DFT results

Task: estimate the r²SCAN+rVV10 with HSE06 band edges result for an As_Ge center in Cs2GeCl6 (Fm-3m).
Answer: number of unpaired electrons per defect of charge +1 0.00, number of unpaired electrons per defect of charge 0 1 and number of unpaired electrons per defect of charge -1 0.00

Task: estimate the r²SCAN+U result for BaY2NiO5 (Immm).
Answer: E above hull 9 meV/atom and calculated density 6.11 g/cc

Task: estimate the r2SCAN result for the (001) surface plane of Ag2Pd(SO4)2 (P-1) (O termination above AgO, from the bulk band edges).
Answer: E_vac − E_VBM 6.49 eV

Task: estimate the r²SCAN with HSE06 band edges result for a N_O center in BaMg3(CO3)4 (R32) (Wyckoff position 9e at (0.59, 0, 0.5)).
Answer: number of unpaired electrons per defect of charge +1 0.00, number of unpaired electrons per defect of charge 0 1 and number of unpaired electrons per defect of charge -1 0.00

Task: estimate the r²SCAN+rVV10 with HSE06 band edges result for an In_Zn center in ZnIn2Se2S2 (P1) (Δμ at the growth limit of lowest defect ΔHf).
Answer: formation energy with the Fermi level at midgap -0.29 eV

Q: What does DD-RSH-CAM give for Te vacancy in Ba2GeTe2Se2 (P21/m) (site 2e at 0.61 0.25 0.91) (remark: further charges may be stable)?
A: The ε(+2/+1) − Ev is 0.21 eV, the Ec − ε(+2/+1) is 1.72 eV, the ε(+1/0) − Ev is 0.43 eV and the Ec − ε(+1/0) is 1.50 eV.

Task: estimate the r2SCAN result for the (10-10) surface of Li3PrBi2 (P-3m1) (ending in Li (out of LiBi) over Bi (out of LiBi) and LiPr).
Answer: outward displacement of the outermost Li atoms relative to the slab centre 0.01 angstrom

Q: What does r²SCAN with HSE06 band edges give for interstitial Sc in 2H-CuScO2 (P63/mmc) (remark: further charges may be stable)?
A: The number of unpaired electrons per defect of charge +3 is 0.00, the number of unpaired electrons per defect of charge +2 is 1, the number of unpaired electrons per defect of charge +1 is 0.00, the number of unpaired electrons per defect of charge -1 is 0.00 and the number of unpaired electrons per defect of charge -3 is 0.00.

Q: What does r2SCAN give for the (331) surface plane of Rb2SiF6 (Fm-3m) (2 F termination above Rb)?
A: The filled surface-state position with respect to the VB maximum is 0.45 eV and the mean in-plane tensile surface stress is 0.1 N/m.

Task: estimate the r2SCAN result for the (0001) surface of CaAl2Ge2O8 (P-3) (ending in half a plane of Ca over 3 O).
Answer: surface energy γ 0.86 J/m²

Q: What does r2SCAN give for a random alloy of CuAl0.625In0.375S2 (I-42d)?
A: The formation enthalpy is -0.84 eV/atom.

Q: What does r2SCAN give for the H_i-B_Si complex in Si2N2O (Cmc21)?
A: The ε(+1/0) − Ev is -0.24 eV.